Computed values

Al6AsN5 in P31m / optB86b-vdW (remark: doubtful: it includes the strain energy of another functional's geometry) / E_mix (ref. AlN and AlAs, both P63mc) 164.2 meV per atom